GaSb (space group F-43m), in uniaxial strain normal to (110), lateral lattice held; PBEsol; true tensile stress (at 1.2% tensile strain): 1.15 GPa; true tensile stress (at 3% tensile strain): 2.71 GPa; true tensile stress (at 6% tensile strain): 4.93 GPa; true tensile stress (at 9% tensile strain): 6.70 GPa; true tensile stress (at 12% tensile strain): 8.11 GPa; true tensile stress (at 15% tensile strain): 9.17 GPa
CoSi2 (space group Fm-3m), La dopant on a Co site, rich limits from the elemental reference phases or the onset of spontaneous vacancy formation, neglecting secondary compound phases; PBEsol on r2SCAN geometries (remark: not checked against measurements); solution energy (Co-rich, La from bulk La): 5.13 eV; solution energy (Si-rich, La from bulk La): 3.40 eV
diamond-cubic Ge (space group Fd-3m), Al substitutional next to a Li interstitial defect, at the measured lattice, charge 0, atom: Ge with 3 Ge at 2.44 to 2.48 Å, 1 Al at 2.48 Å and 1 Li at 2.80 Å, 2.5 Å from the defect; PBEsol ΔSCF on r2SCAN geometries (remark: such values missed their lab check; one k-point can split like atoms by about 0.3 eV); core-level Ge 2p binding-energy shift (relative to the perfect crystal): -0.25 eV
Si4O5N2 on Si(001), Si atom (bonded to 2 O at 1.63 Å and 2 Si at 2.32 to 2.36 Å; bonded to the added O; 1.1 Å into the Si from the interface) at a regular Si-Si bond with added O (charge 0; 0.9 Å into the Si from the interface) in a stack; r2SCAN ΔSCF on HSE06 geometries (remark: atoms' shifts narrowly missed their lab check; one small model of the interface; the frozen core made Si's shifts 12% too large in test molecules); core-level Si 2p binding-energy shift (relative to the mean line inside the Si without the defect): 1.66 eV
beta-Ga2O3 (space group C2/m), Ge on Ga's site next to Ti on Ga's site, charge +1, spin 1/2, on the Ga site with 4 O at a mean 1.84 Å and the Ga site with 6 O at a mean 2.00 Å, about C1 symmetry, nucleus: Ga with 6 O at 1.93 to 2.04 Å, 3.11 Å from the atom with the most spin; DD-PBE0 on HSE06 geometries (remark: rough, as it's sensitive to the k-mesh; the isotropic part lacks core polarization); isotropic ⁶⁹Ga hyperfine coupling a: 75.2 MHz; axial ⁶⁹Ga hyperfine coupling b (A∥ = a + 2b): 0.96 MHz
fluorinated α-Al2O3(0001) with 10.2×10¹⁴ F/cm², ligand transfer F* + Al(CH3)3 → CH3* + AlF(CH3)2, which hands CH3 to a top Al atom (originally bonded to 2 O and 2 F; already with 1 CH3 in place of as many F), periodic surface cell, 1.37 nm² in area; ωB97M-V//r2SCAN+rVV10 (remark: r2SCAN+rVV10 missed its lab check on barriers; a higher saddle may lie on the way; a lower path may exist; a more strongly bound state lies off this path; the ligand ends on another atom; the saddle may be that of another motion; the starting surface has a lower form); overall barrier (largest rise from any state to a later one, desorption included): 0.92 eV
the reaction Me-amd* → CH3NC(CH3)NCH2* + H* on Cu(111), Me-amd: N,N'-dimethylacetamidinate; rev-vdW-DF2 (remark: this method missed its lab check); activation barrier from the adsorbed reactant: 1.21 eV
β-Si3N4(0001) surface terminated with 6.0 NH2 and 6.0 NH per nm², band of the symmetric N-H stretch of NH2 bonded to Hf and Si (one mode per cell) at the reacting site after the step N-Hf(NH2)(NMe2)2* + NH3 → N-Hf(NH2)2(NMe2)* + HNMe2 (earlier: Hf(NMe2)4 binds at N-H and loses NMe2 as HNMe2, then NH3 replaces the grafted group's NMe2 with NH2, releasing HNMe2), computational cell 1.5 nm² in area; PBEsol (remark: such values missed their lab check in r2SCAN+rVV10; another conformer than in r2SCAN+rVV10; the product may have lower forms); harmonic wavenumber: 3362 cm-1